Q: What does r²SCAN give for rhombohedral EuCs3F6 in R-3m, rhombohedral?
A: The μ0M is 0.27 T.